Computed values

DFT (r2SCAN) gives a (11-20)-oriented Hf6CN2 surface (P-31m, No. 162) (5.6 Å film) a calculated band gap of 0.00 eV.